{"formula": "FeB-type TiSi", "sg": "Pnma", "case": "(001) surface, ending in Ti over Si", "xc": "r²SCAN", "work function [eV]": 3.95}
{"formula": "BLaPt2(10-10) surface", "sg": "P6222", "case": "2 Pt termination above LaB", "xc": "r²SCAN", "work function [eV]": 3.96}
{"formula": "MnS4Yb2(100) surface", "sg": "Fd-3m", "case": "half a plane of Mn termination above Yb2S4", "xc": "r²SCAN", "work function [eV]": 5.39}
{"formula": "RhSnU(11-21) surface", "sg": "P-62m", "case": "RhSn termination above U", "xc": "r²SCAN", "work function [eV]": 3.97}
{"formula": "In5Sr4Y(100) surface", "sg": "P4/mmm", "case": "Sr4Y termination above 5 In", "xc": "r²SCAN", "work function [eV]": 2.66}
{"formula": "Be5Co(100) surface", "sg": "F-43m", "case": "Be termination above 2 Be", "xc": "r²SCAN", "work function [eV]": 4.80}
{"formula": "Cr2DySi2(103) surface", "sg": "I4/mmm", "case": "Cr termination above Si", "xc": "r²SCAN", "work function [eV]": 3.97}
{"formula": "Ge3SbSe6(001) surface", "sg": "P21/m", "case": "Se termination above Ge and Se", "xc": "r2SCAN+rVV10", "work function [eV]": 5.22}